Computed values

GGA-PBE run on Na2ZrWS4 (No. 187), +0.5% biaxial strain in the (11-20) plane finished: volume = 19.1 Å³/atom
GGA-PBE run on Cs2CuAlI6 (Fm-3m) finished: volume = 38.2 Å³/atom